DFT results

AlCl3, Pb substituting for Al in a sheet, 1 in 8 by mBEEF (remark: doubtful: it includes the strain energy of another functional's geometry) → ΔE_sub 3.8 eV